{"formula": "TaNi", "sg": "P4/nmm", "xc": "MS-B86bl", "volume per atom [Å^3/atom]": 14}
{"formula": "ZnHg4STe4", "sg": "Imm2", "xc": "PET-MAD-S 1.6 (machine-learned potential)", "lowest optical-branch frequency at the BZ center (negative for an imaginary mode) [cm-1]": 13.80}